Simulation summary

[rVV10] YPSe₄ in P-1, nanosheet, 2L (remark: doubtful): directionally averaged hole effective mass (harmonic mean) = 0.992 mₑ
[PET-MAD-S 1.6 (machine-learned potential)] ordered Hf₀.₅Zr₀.₅Re₂ in P6₃mc: arithmetic mean of the Voigt and Reuss shear moduli = 40.67 GPa, polycrystalline Young's modulus (Hill) = 112.5 GPa, ω_max(Γ) of the simulation cell = 221.0 1/cm, HfRe₂–ZrRe₂ mixing energy (P63/mmc endmembers as reference) = 3.784 meV atom⁻¹, Poisson's ratio (Hill) = 0.382, isotropic aggregate V_P = 3.620 km/s